Calculations on trigonal BeCdZnTe$_{3}$ (P3m1, trigonal) with TASK yield a directional harmonic mean hole mass ⟨1/m$_{h}$*⟩⁻¹ of 0.338 m0.
As measured, CdTe (F-43m) has a hole mass of 0.66 m_e (zincblende). Calculations on zincblende CdTe with PBE+D3 yield a directional harmonic mean hole mass ⟨1/m$_{h}$*⟩⁻¹ of 0.154 m0.
With GGA-PBEsol, we obtain for tetragonal ScInN$_{2}$ (P$\bar{4}$m2, tetragonal) a directional harmonic mean hole mass ⟨1/m$_{h}$*⟩⁻¹ of 1.099 m0, a Hill shear modulus of 44.05 GPa, a Hill Young's modulus E$_{H}$ of 119.7 GPa, a C$_{11}$ of 232.6 GPa and a C$_{12}$ of 76.53 GPa.
Calculations on chalcopyrite GaAlP$_{2}$ with DFT-LDA yield a directional harmonic mean hole mass ⟨1/m$_{h}$*⟩⁻¹ of 0.270 m0.
Experiment gives unstrained GaP (zincblende, F-43m) a hole mass of 0.5 m_e (300 K). Calculations on 3C-GaP (+0.75% biaxial strain in the (001) plane) with GGA-PBE yield a directional harmonic mean hole mass ⟨1/m$_{h}$*⟩⁻¹ of 0.208 m0.
Calculations on zincblende AlAs (-3% uniaxial strain along [111], other dimensions held) with DFT-LDA yield a directional harmonic mean hole mass ⟨1/m$_{h}$*⟩⁻¹ of 0.253 m0, a ΔE vs. the undeformed cell of 9.570 meV atom⁻¹ and an axial stress under uniaxial loading (tensile positive) of -4.641 GPa.
With DFT-LDA, we obtain for tetragonal PbTiO$_{3}$ (P4mm, tetragonal) (at 4 GPa) a directional harmonic mean hole mass ⟨1/m$_{h}$*⟩⁻¹ of 0.427 m0.
With DFT-LDA, we obtain for InBN2 (P-4m2) a directional harmonic mean hole mass ⟨1/m$_{h}$*⟩⁻¹ of 0.332 m0, a Hill shear modulus of 120.9 GPa, a Hill Young's modulus E$_{H}$ of 309.3 GPa, a C$_{11}$ of 422.1 GPa and a C$_{12}$ of 78.00 GPa.
With DFT-LDA, we obtain for wurtzite AlN (P6$_{3}$mc, hexagonal) (+1% biaxial strain in the (0001) plane) a directional harmonic mean hole mass ⟨1/m$_{h}$*⟩⁻¹ of 0.656 m0.
Calculations on cubic Mg$_{3}$PbSe$_{4}$ (P$\bar{4}$3m, cubic) (on the lattice of Mg3HgSe4) with rev-vdW-DF2 yield a directional harmonic mean hole mass ⟨1/m$_{h}$*⟩⁻¹ of 0.637 m0.
With DFT-LDA, we obtain for tetragonal BGaP$_{2}$ (P$\bar{4}$m2, tetragonal) (remark: doubtful: the gap is so narrow that the bands may be inverted) a directional harmonic mean hole mass ⟨1/m$_{h}$*⟩⁻¹ of 0.238 m0.
Calculations on rhombohedral ScAlN$_{2}$ (R3m, rhombohedral) with BLYP (remark: doubtful) yield a directional harmonic mean hole mass ⟨1/m$_{h}$*⟩⁻¹ of 4.084 m0.
Calculations on tetragonal Sc$_{2}$InN$_{3}$ (I4/mmm, tetragonal) with DFT-LDA (remark: doubtful) yield a directional harmonic mean hole mass ⟨1/m$_{h}$*⟩⁻¹ of 0.484 m0.
With GGA-PBEsol, we obtain for Ag2AlInTe4 (I-4) a directional harmonic mean hole mass ⟨1/m$_{h}$*⟩⁻¹ of 0.179 m0, a Hill shear modulus of 15.86 GPa, a Hill Young's modulus E$_{H}$ of 42.78 GPa, an ω$_{max}$(Γ) of the simulation cell of 296.3 cm⁻¹, a ΔH$_{mix}$ relative to AgInTe$_{2}$ (I$\bar{4}$2d) and AgAlTe$_{2}$ (I$\bar{4}$2d) of 0.655 meV atom⁻¹ and a Poisson's ratio ν$_{H}$ in the Hill approximation of 0.348.
Calculations on cubic LiI with mBJ yield a directional harmonic mean hole mass ⟨1/m$_{h}$*⟩⁻¹ of 0.789 m0.
With GGA-PBE, we obtain for rocksalt CaS a directional harmonic mean hole mass ⟨1/m$_{h}$*⟩⁻¹ of 0.489 m0.
With GGA-PBE, we obtain for Ga2BP3 (P3m1) a directional harmonic mean hole mass ⟨1/m$_{h}$*⟩⁻¹ of 0.232 m0, a Hill shear modulus of 58.78 GPa, a Hill Young's modulus E$_{H}$ of 145.7 GPa, a C$_{11}$ of 164.2 GPa and a C$_{12}$ of 52.73 GPa.
With DFT-LDA, we obtain for tetragonal BAlN$_{2}$ (P$\bar{4}$m2, tetragonal) (remark: doubtful) a directional harmonic mean hole mass ⟨1/m$_{h}$*⟩⁻¹ of 0.741 m0.
With SCAN, we obtain for tetragonal CaC$_{2}$ (I4/mmm, tetragonal) (at 10 GPa) (remark: doubtful) a directional harmonic mean hole mass ⟨1/m$_{h}$*⟩⁻¹ of 2.023 m0.
With GGA-PBEsol, we obtain for wurtzite MgSe a directional harmonic mean hole mass ⟨1/m$_{h}$*⟩⁻¹ of 0.483 m0.
With r2SCAN meta-GGA, we obtain for Cs2AgSbCl6 double perovskite (Fm-3m) (+3.6% biaxial strain in the (111) plane, other dimensions held) a directional harmonic mean hole mass ⟨1/m$_{h}$*⟩⁻¹ of 0.472 m0, a ΔE vs. the undeformed cell of 13.05 meV atom⁻¹ and an average in-plane stress (tensile positive) of 1.884 GPa.
Calculations on tetragonal LiPN$_{2}$ (I$\bar{4}$2d, tetragonal) with GGA-PBE yield a directional harmonic mean hole mass ⟨1/m$_{h}$*⟩⁻¹ of 1.246 m0.
Calculations on cubic Ga$_{3}$BP$_{4}$ (P$\bar{4}$3m, cubic) with GGA-PBEsol yield a directional harmonic mean hole mass ⟨1/m$_{h}$*⟩⁻¹ of 0.327 m0, a Hill shear modulus of 64.76 GPa, a Hill Young's modulus E$_{H}$ of 159.6 GPa, an ω$_{max}$(Γ) of the simulation cell of 588.5 cm⁻¹, a ΔH$_{mix}$ relative to BP (F$\bar{4}$3m) and GaP (F$\bar{4}$3m) of 131.6 meV atom⁻¹ and a Poisson's ratio ν$_{H}$ in the Hill approximation of 0.232.
With GGA-PBEsol, we obtain for trigonal Ga$_{2}$InP$_{3}$ (P3m1, trigonal) a directional harmonic mean hole mass ⟨1/m$_{h}$*⟩⁻¹ of 0.195 m0, a Hill shear modulus of 43.62 GPa, a Hill Young's modulus E$_{H}$ of 110.0 GPa, a C$_{11}$ of 140.4 GPa and a C$_{12}$ of 46.28 GPa.